| formula | symmetry | case | functional | remark | net magnetization [Bohr magnetons per atom] | lab value |
|---|---|---|---|---|---|---|
| RuNi2Pt2Pd | P4/mmm | - | PBEsol+SOC | - | 0.22 | - |
| MgIr2CoC | P4/mmm | - | PBEsol | - | 0.07 | - |
| W2Fe3As | P63/mmc | spins parallel | PBEsol | doubtful | 0.56 | - |
| PuPd | Pnma | - | BEEF-vdW | - | 2.89 | - |
| K2NiF4-type La2NiO4 | - | - | PBEsol+U | - | 0.00 | - |
| Mn3Si | Fm-3m | +1% biaxial strain in the (001) plane | MS-PBEl | - | 0.75 | - |
| TaCo2Ni | I-4m2 | - | PBEsol | - | 0.39 | - |
| Fe5Sn4Si | P4/mmm | - | PBEsol | - | 0.04 | - |
| NbCu7 | Fm-3m | under biaxial strain of +1.6% in the (001) plane, other dimensions fixed | r2SCAN | doubtful | 0.23 | - |
| Mn3IrRhS8 | Cm | at 4 GPa | rMS-RPBEl | - | 0.84 | - |
| MnCo2Ge | Fm-3m | -3% biaxial strain in the (001) plane | MS-PBEl | - | 1.25 | unstrained MnCo2Ge (Fm-3m): saturation moment per atom 1.28 μB |
| MnFe5Pd2 | Pmmm | - | PBEsol | - | 2.20 | - |
| Co7Ge | Fm-3m | - | r2SCAN | - | 1.47 | - |
| Gd3AlO | P-4m2 | pressurized to 1.5 GPa | HSE12s | - | 0.00 | - |
| Hf2CrN | P63/mmc | - | PBEsol | not the ground state | 0.46 | - |
| ZnCoS2 | P-4m2 | using the ZnCoSe2 cell parameters | HSE06 | - | 0.00 | - |
| Cs2CuSnTeSe3 | Cm | - | PBEsol | - | 0.10 | - |
| MnFe3PtNi | Pm | - | PBEsol | - | 1.50 | - |
| Eu2H3Br | P-3m1 | - | vdW-DF-cx+U+SOC | - | 2.32 | - |
| Ta4VFe5 | P4/mmm | - | WC | doubtful | 0.46 | - |
| Ti3MoRu3Co | P4mm | under biaxial strain of +3% in the (100) plane, other dimensions fixed | LDA | - | 0.16 | - |
| FeCo2Ni | I4/mmm | on the lattice of FePt2Ni | BLYP | - | 1.80 | - |
| CoNiAgCu | Pmm2 | +1% [001] uniaxial strain | LDA | - | 0.46 | - |
| SrMn2Te3 | P-3m1 | - | optB88-vdW | not the ground state | 1.64 | - |